DFT results

r²SCAN+rVV10 run on amorphous Si3N4 film surface with NH2 and NH site densities of 4.3 and 4.3 nm⁻², respectively, inhibitor layer of 2,2,6,6-tetramethyl-3,5-heptanedione (enol) (bound by Hthd + NH2* → C11H19O2* + NH3), 1.16 nm² slab cell, inhibitor loading 0.9 molecules/nm² (remark: one patch of a glass that a learned potential made; the slab has a lower form; this layer may not form) finished: average O-Si distance in the surface bonds = 1.67 Å, mean Q_Bader of a molecule's largest adsorbed fragment = -0.87 e, Δμ per cell vs. the uninhibited surface (positive for positive end outward) = 0.03 e Å